DFT results

r²SCANh gives HgTi2O5 in P-1, #2 a theoretical smallest valence-to-conduction band separation at the same k-point of 4.12 eV and a crystallographic density Dx of 6.06 g cm⁻³.